With rev-vdW-DF2, we obtain for gaseous Y(C12H19N2)3 (C12H19N2 has SMILES CC(C)N=C(C#CC1CC1)[N-]C(C)C) (from the crystal with space group P-1, 2 formula units per primitive cell, hypothetical packing copied from the Ho analogue, an ordered model of a disordered crystal) a dipole moment of 1.48 D and a mean Y-N bond length of 2.367 Å. Calculations on gaseous Ru(vtms)(CO)4 (name: tetracarbonyl(vinyltrimethylsilane)ruthenium) with ωB97M-V without VV10//ωB97X-D3(BJ) yield a dipole moment of 0.94 D. Calculations on gaseous Nb(CH3O)3Cl2 with ωB97X-D3(BJ) yield a dipole moment of 2.00 D. With ωB97M-V without VV10//ωB97X-D3(BJ), we obtain for gaseous SnF(hmds) (name: (bis(trimethylsilyl)amido)fluorotin) a dipole moment of 2.65 D. Calculations on gaseous MnCp(C2Me2)(CO) (name: (2-butyne)(carbonyl)(cyclopentadienyl)manganese) with ωB97M-V without VV10//ωB97X-D3(BJ) (remark: a ground state's spin is unsure) yield a dipole moment of 2.22 D. Calculations on a two-atom system of uncharged Os and Tl in free space (for the lowest state found, signed by the polarity of the thallium end) with scalar-relativistic r2SCAN yield a dipole moment (0.45 Å apart) of -0.36 D, a dipole moment (0.5 Å apart) of 0.02 D, a dipole moment (0.6 Å apart) of -2.02 D, a dipole moment (0.7 Å apart) of -1.97 D, a dipole moment (0.8 Å apart) of -1.57 D and a dipole moment (0.9 Å apart) of -1.74 D. Calculations on gaseous C4N4S4Si (SMILES S=C=N[Si](N=C=S)(N=C=S)N=C=S) (from the I41/a crystal, 8 f.u. per primitive cell) with rev-vdW-DF2 yield a dipole moment of 0.00 D, a lowest harmonic wavenumber of 9 cm-1 and a mean Si-N bond length of 1.687 Å. With ωB97X-D3(BJ), we obtain for gaseous IrH2(CH3O)(CO)3 a dipole moment of 2.37 D.